DFT results

Crystal & Symmetry & Functional & Remark & Average electron effective mass [m_0] \\
\hline
HfZrTi$_{2}$O$_{8}$ & I$\bar{4}$, #82 & r2SCAN & - & 5.18 \\
CdSnAt$_{4}$ & P2$_{1}$/m, #11 & r2SCAN+rVV10 & - & 0.27 \\
AlInGa3P5 & Cm & PBEsol & doubtful & 0.36 \\
Ta$_{2}$RuPdSn$_{2}$ & I$\bar{4}$2d, #122 & PBEsol & - & 0.80 \\